First-principles data

| Compound | Space group | Method | Heat of formation [eV per atom] |
|---|---|---|---|
| AgCu2O6ScY2 | C2 | DFT (PBEsol) | -2.36 |